Calculated properties

At the DFT (PBEsol) level, the (010) surface plane of cobalt diphosphide (CoP2) [P2_1/c, #14] (11.1 Å film) (remark: doubtful: it includes the strain energy of another functional's geometry) shows an E_surf of 2.13 J m-2.
At the PET-OMat-S (machine-learned potential) level, TiPdAlAs [Pmn2_1, #31] shows a V/N of 17.2 A^3/atom.
At the DFT (PBEsol) level, ZnHfO3 [R3c, #161] shows an effective mass of electrons of 0.39 m₀.
At the DFT (PBE) level, TaW3GeSi7 [Cm, #8] shows a formation energy of -0.30 eV per atom.
Measurements on SiO2 (amorphous) find an ionisation energy of 9.4 eV. According to PBE+D4, beta-cristobalite silica(110) [I-42d, #122] (8.9 Å film) has an ionization potential of 8.41 eV.
According to DFT (PBEsol), Pd2AuSn2(11-20) [P3m1, #156] (6.7 Å film) has an E_surf of 0.94 J m-2.
According to rev-vdW-DF2, ordered In0.5Ga0.5S(100) [Pmn2_1, #31] (5.7 Å film) has a CBM depth below vacuum of 4.73 eV.
According to SevenNet-0 (machine-learned potential), a neutral Cu interstitial defect in trigonal selenium [P3_221, #154] (27-atom cell, from the pure elements) (remark: doubtful: it includes the strain energy of another functional's geometry) has an energy of formation of 0.67 eV.
At the PET-OMAD-S (machine-learned potential) level, ordered TaW0.5Mo0.5Si4 [Cmm2, #35] shows an isotropic shear modulus μ (Hill approximation) of 139.2 GPa, a polycrystalline Young's modulus (Hill) of 335.8 GPa and a Poisson's ratio (Hill) of 0.206.
According to DFT (PBEsol), the (110) surface of chalcopyrite InGaP2 [I-42d] (8.0 Å film) has a CBM depth below vacuum of 4.07 eV.
According to DFT (PBE), a two-dimensional crystal of BiSc3Se2Te3S has a cell length a of 4.029 Å, a lattice constant b of 7.094 Å and a thickness between the outermost atoms of 6.931 Å.
Measurements on Mg (P63/mmc) find a mean surface energy of 0.79 J/m². According to PBEsol+D3(BJ), face-centered cubic magnesium(311) (5.4 Å film) (remark: doubtful: it includes the strain energy of another functional's geometry) has an E_surf of 1.03 J m-2.
At the DFT (r2SCAN) level, a neutral Ag antisite on the Cu site (site 6 of 6) in AuAg3Cu8Sn4 [Cm, #8] (32-atom cell) shows an average outward relaxation of the first-neighbor shell around the defect of 0.047 Å and a largest displacement magnitude among host-lattice atoms of 0.140 Å.
At the DFT (PBEsol) level, FeCo2NiB2(110) [Fmm2, #42] (7.2 Å film) shows a density of states within about 0.2 eV of the Fermi energy of 0.896 states/eV per atom, a DOS spin polarization near E_F of -53.39 % and a highest spin magnetic moment among all atomic sites of 2.500 μ_B.
According to WC, KNi2Se2(100) [I4/mmm, #139] (3.9 Å film) has a vacuum work function of 4.36 eV.
At the HSE06@PBE level, the (110) surface plane of carbon (C) [Fd-3m, #227] (10.1 Å film, hydrogen-capped) shows an ionization potential of 3.63 eV.